{"formula": "Pb4HgSe5", "sg": "I4/mmm", "xc": "r2SCAN+rVV10", "DOS within ~0.2 eV of EF [states/eV per atom]": 0.051}
{"formula": "SbAlCl6", "sg": "C2/m", "xc": "HSE06+D3", "computed smallest direct gap [eV]": 4.609, "hole conductivity effective mass (directional harmonic mean) [m_e]": 2.384}
{"formula": "CdGeO3", "sg": "R3c", "case": "on the lattice of ZnGeO3", "xc": "DFT-HSE06", "computed smallest direct gap [eV]": 3.867, "median optical transition energy [eV]": 12.42}
{"formula": "Ge2Cu3ZnO6", "sg": "P4mm", "xc": "r2SCAN+rVV10", "D_calc [g/cm3]": 5.246, "nearest-neighbor distance averaged over all atoms [angstrom]": 1.950, "lattice parameter along the a axis [angstrom]": 3.767, "c lattice constant [angstrom]": 11.09, "average Cu-site bond length (4 nearest neighbors) [angstrom]": 1.914}